First-principles data

| crystal | space group | case | method | work function [eV] |
|---|---|---|---|---|
| Ni7Pt4 intermetallic | P-1 | (1-20)-oriented surface | r²SCAN | 5.05 |